Crystal  Case  Method  Remark  Result
unmodified tantalum (110)  ordered monolayer of the sulfonic acid C10H5F17O3S (R-SO3H → RSO3* + ½ H2, R = 1H,1H,2H,2H-perfluorodecyl), 3.26 molecules/nm², 1 per cell  r2SCAN+rVV10 on rev-vdW-DF2 geometries  this kind of calculation missed its lab check; such changes were mostly too negative  work function change upon coating -1.56 eV
unmodified nickel (111)  ordered monolayer of the alkyne C14H26 (R-C≡CH → RCC* + ½ H2, R = dodecyl), 5.5 molecules/nm², 2 per cell  rev-vdW-DF2  this kind of calculation missed its lab check; such changes were mostly too negative  work function change upon coating -1.53 eV
unmodified aluminum (111)  ordered monolayer of the thiol C4H10S (R-SH → RS* + ½ H2, R = butyl), 4.15 molecules/nm², 2 per cell  rev-vdW-DF2  this kind of calculation missed its lab check; such changes were mostly too negative; a thicker slab binds a little more weakly  work function change upon coating -0.84 eV
unmodified cobalt (0001)  ordered monolayer of the thiol C11H25NS (R-SH → RS* + ½ H2, R = 11-aminoundecyl), 3.81 molecules/nm², 1 per cell  BEEF-vdW on rev-vdW-DF2 geometries  this kind of calculation missed its lab check; such changes were mostly too negative  work function change upon coating -1.88 eV
unmodified copper (100)  ordered monolayer of the alkyne C12H5F17 (R-C≡CH → RCC* + ½ H2, R = 1H,1H,2H,2H-perfluorodecyl), 2.25 molecules/nm², 1 per cell  optB88-vdW on rev-vdW-DF2 geometries  this kind of calculation missed its lab check; such changes were mostly too negative; noisy by about 0.05 eV  work function change upon coating -0.28 eV
bare (1-102) surface of α-Al2O3  ordered monolayer of the amine C6H7N (R-NH2 → RNH2*, R = phenyl), 4.11 molecules/nm², 2 per cell  r2SCAN+rVV10 on rev-vdW-DF2 geometries  this kind of calculation missed its lab check; such changes were mostly too negative  work function shift relative to the uncoated surface, from the vacuum potential step in the absence of band bending -1.77 eV
clean RuAl(110) surface  ordered monolayer of the thiol C12H23F3S (R-SH → RS* + ½ H2, R = 12,12,12-trifluorododecyl), 3.99 molecules/nm², 1 per cell  optB88-vdW on rev-vdW-DF2 geometries  this kind of calculation missed its lab check; r2SCAN+rVV10's magnetism here may be an artefact; such changes were mostly too negative; noisy by about 0.05 eV  work function change upon coating 0.01 eV
bare Ru(0001)  ordered monolayer of the sulfonic acid C10H5F17O3S (R-SO3H → RSO3* + ½ H2, R = 1H,1H,2H,2H-perfluorodecyl), 2.65 molecules per nm², 1 per cell  rev-vdW-DF2  this kind of calculation missed its lab check; such changes were mostly too negative  work function change upon coating -0.79 eV
unmodified rhenium (0001)  ordered monolayer of the thiol C10H5F17S (R-SH → RS* + ½ H2, R = 1H,1H,2H,2H-perfluorodecyl), 2.54 molecules/nm², 1 per cell  r2SCAN+rVV10 on rev-vdW-DF2 geometries  this kind of calculation missed its lab check; such changes were mostly too negative  work function change upon coating -0.81 eV
bare TiN(100)  ordered monolayer of the phosphonic acid C7H9O3P (R-PO(OH)2 → RPO3H* + ½ H2, R = benzyl), 3.74 molecules per nm², 1 per cell  rev-vdW-DF2  this kind of calculation missed its lab check; such changes were mostly too negative  work function change upon coating 0.53 eV
clean wurtzite ZnO(10-10)  ordered monolayer of the carboxylic acid C11H5F17O2 (R-COOH → RCOO* + H*, R = 1H,1H,2H,2H-perfluorodecyl, H* on a surface anion), 2.39 molecules/nm², 2 per cell  optB88-vdW on rev-vdW-DF2 geometries  this kind of calculation missed its lab check; such changes were mostly too negative  work function shift relative to the uncoated surface, from the vacuum potential step in the absence of band bending 0.11 eV
clean MgO(100) surface  ordered monolayer of the alcohol C10H5F17O (R-OH → RO* + H*, R = 1H,1H,2H,2H-perfluorodecyl, H* on a surface anion), 2.84 molecules/nm², 1 per cell  optB88-vdW on rev-vdW-DF2 geometries  this kind of calculation missed its lab check; such changes were mostly too negative; protons moved, so the layer isn't quite the equation's product  work function shift relative to the uncoated surface, from the vacuum potential step in the absence of band bending 0.09 eV
unmodified titanium (0001)  ordered monolayer of the thiol C6H6S (R-SH → RS* + ½ H2, R = phenyl), 3.37 molecules/nm², 1 per cell  BEEF-vdW on rev-vdW-DF2 geometries  this kind of calculation missed its lab check; r2SCAN+rVV10's magnetism here may be an artefact; such changes were mostly too negative; a ring has leant over, and binds through its carbons; without spin, though the layer may be magnetic  work function change upon coating -0.87 eV
bare tetragonal SrTiO3(001), SrO-ended  ordered monolayer of the carboxylic acid C13H26O2 (R-COOH → RCOO* + H*, R = dodecyl, H* on a surface anion), 3.3 molecules/nm², 1 per cell  rev-vdW-DF2  this kind of calculation missed its lab check; such changes were mostly too negative  work function shift relative to the uncoated surface, from the vacuum potential step in the absence of band bending 1.50 eV
clean rutile SnO2(110) slab  ordered monolayer of the sulfonic acid C18H38O3S (R-SO3H → RSO3* + H*, R = octadecyl, H* on a surface anion), 2.33 molecules/nm², 1 per cell  rev-vdW-DF2  this kind of calculation missed its lab check; sensitive to the slab's thickness; such changes were mostly too negative  work function shift relative to the uncoated surface, from the vacuum potential step in the absence of band bending -1.19 eV
bare Pt(111)  ordered monolayer of the alkyne C10H18 (R-C≡CH → RCC* + ½ H2, R = octyl), 3.75 molecules per nm², 1 per cell  BEEF-vdW on rev-vdW-DF2 geometries  this kind of calculation missed its lab check; such changes were mostly too negative  work function change upon coating -2.18 eV
unmodified rhodium (111)  ordered monolayer of the sulfonic acid C8H18O3S (R-SO3H → RSO3* + ½ H2, R = octyl), 4.02 molecules/nm², 1 per cell  r2SCAN+rVV10 on rev-vdW-DF2 geometries  this kind of calculation missed its lab check; such changes were mostly too negative  work function change upon coating -2.58 eV
uncoated beta-Ga2O3(010)  ordered monolayer of the carboxylic acid C13H26O2 (R-COOH → RCOO* + H*, R = dodecyl, H* on a surface anion), 4.37 molecules/nm², 3 per cell  optB88-vdW on rev-vdW-DF2 geometries  this kind of calculation missed its lab check; such changes were mostly too negative  work function shift relative to the uncoated surface, from the vacuum potential step in the absence of band bending -1.71 eV
HfO2(001) (monoclinic, clean surface)  ordered monolayer of the thiol C7H8S (R-SH → RS* + H*, R = benzyl, H* on a surface anion), 2.53 molecules/nm², 2 per cell  r2SCAN+rVV10 on rev-vdW-DF2 geometries  this kind of calculation missed its lab check; such changes were mostly too negative; the surface may rebuild to a lower form; includes a rearrangement of the surface  work function shift relative to the uncoated surface, from the vacuum potential step in the absence of band bending -0.58 eV
clean rutile TiO2(110) slab  ordered monolayer of the sulfonic acid C10H5F17O3S (R-SO3H → RSO3* + H*, R = 1H,1H,2H,2H-perfluorodecyl, H* on a surface anion), 2.09 molecules/nm², 2 per cell  BEEF-vdW on rev-vdW-DF2 geometries  this kind of calculation missed its lab check; sensitive to the slab's thickness; such changes were mostly too negative  work function shift relative to the uncoated surface, from the vacuum potential step in the absence of band bending 0.00 eV
unmodified iridium (111)  ordered monolayer of the carboxylic acid C5H10O2 (R-COOH → RCOO* + ½ H2, R = butyl), 5.24 molecules/nm², 1 per cell  rev-vdW-DF2  this kind of calculation missed its lab check; such changes were mostly too negative  work function change upon coating -2.34 eV
bare ZrN(100)  ordered monolayer of the thiol C18H38S (R-SH → RS* + ½ H2, R = octadecyl), 4.77 molecules per nm², 1 per cell  r2SCAN+rVV10 on rev-vdW-DF2 geometries  this kind of calculation missed its lab check; such changes were mostly too negative  work function change upon coating 1.05 eV
clean θ-TaN(0001) slab terminated in Ta  ordered monolayer of the amine C6H7N (R-NH2 → RNH2*, R = phenyl), 3.84 molecules/nm², 2 per cell  rev-vdW-DF2  this kind of calculation missed its lab check; such changes were mostly too negative; a ring has leant over, and binds through its carbons  work function change upon coating -2.37 eV
OH/NH-terminated β-Si3N4(0001) (6.0 and 6.0 nm⁻², respectively)  ordered monolayer of the aminosilane C15H33NSi (O-H* + R-SiMe2(NMe2) → O-SiMe2R* + HNMe2, R = undec-10-enyl), 2 molecules/nm², 1 per cell  BEEF-vdW on rev-vdW-DF2 geometries  this kind of calculation missed its lab check; such changes were mostly too negative  work function shift relative to the uncoated surface, from the vacuum potential step in the absence of band bending -0.98 eV